DFT results

Formula	System	Functional	Length of the new Fe-O bond in the product [Å]
α-cristobalite SiO₂(101) with single silanols (one OH per surface Si) at 4.9 per nm²	reaction O-H* + Fe(acac)3 → O-Fe(acac)2* + Hacac (first ligand exchange), 1.63 nm² cell	r2SCAN+rVV10	1.85